DFT results

crystal  symmetry  case  method  remark  result
ordered Hf0.5Zr0.5O2  Pc, monoclinic  Ta substituting for Hf (Ta_Hf), polar orthorhombic phase, Hf and Zr in alternate (001) planes, charge 0, spin 1/2, about C1 symmetry, nucleus: Zr with 7 O at 2.04 to 2.26 Å, 3.46 Å from the atom with the most spin  hybrid DFT (HSE06)  -  Voronoi spin population of the atom 0.007 electrons; s-projected spin magnetization within the atom's PAW sphere 0.002 electrons; d-orbital spin population in the atom's PAW sphere 0.006 electrons
α-aluminum oxide  -  Ru interstitial defect (Ru_i), charge +1, spin 1/2, about Ci symmetry, nucleus: Al with 6 O at 1.84 to 1.97 Å, 3.67 Å from the atom with the most spin, mean of 2 alike  r2SCAN on HSE06 geometries  -  Voronoi spin population of the atom 0.001 electrons
monoclinic ZrO2  P21/c  Os on Zr's site, charge -3, spin 1/2, about C1 symmetry, nucleus: Zr with 7 O at 2.05 to 2.36 Å, 3.65 Å from the atom with the most spin  DD-PBE0 on HSE06 geometries  this charge is never the stable one  Voronoi spin population of the atom 0.005 electrons
wurtzite gallium nitride  P63mc, hexagonal  Mn substituting for Ga neighboring Ca substituting for Ga (Mn_Ga–Ca_Ga), charge 0, spin 3/2, about Cs symmetry, nucleus: Ga with 4 N at 1.93 to 1.95 Å, 3.23 Å from the atom with the most spin, mean of 2 alike  DD-PBE0 on HSE06 geometries  -  Voronoi spin population of the atom 0.014 electrons